Computed values

## ZnO
r2SCAN results
formation energy per atom: -1.64 eV per atom
experiment: formation enthalpy = -348.3 kJ/mol (zincite, 298 K)